[GGA-PBEsol] Hf2FeCo6 in C2/m: lattice parameter a = 4.635 Å, lattice parameter b = 8.032 Å, length of lattice vector c = 6.182 Å, theoretical density = 11.51 g/cc, average nearest-neighbor distance = 2.418 Å, β (conventional cell) = 106.1 degrees
[DFT-LDA] Nb2VSi2 in P4/mbm: average volume per atom = 14.5 Å^3/atom
[EAM (force field)] TiMo4 in C2/m, +3% biaxial strain in the (010) plane: E_strain = 31.25 meV per atom, average in-plane stress (tensile positive) = 9.868 GPa
[HSE06+D3(BJ)] TaTe2 in R-3m: N(E) within ~0.2 eV of E_F = 0.452 states/eV per atom